DFT results

Calculations on a barium–sulfur defect pair ($\mathrm{Ba_{Hf}}$–$\mathrm{S_{O}}$) in monoclinic HfO$_{2}$ (charge -1, spin 1/2, on the O site with 3 Hf at a mean 2.08 Å, about C1 symmetry, nucleus: Ba with 6 O at 2.36 to 2.61 Å and 1 S at 2.97 Å, part of the defect, 2.97 Å from the atom with the most spin) with HSE06 (remark: this charge is never the stable one; the isotropic part lacks core polarization) yield a principal ¹³⁷Ba hyperfine value (smallest in size) of 34.7 MHz, a principal ¹³⁷Ba hyperfine value (middle in size) of 35.1 MHz and a principal ¹³⁷Ba hyperfine value (largest in size) of 92.7 MHz.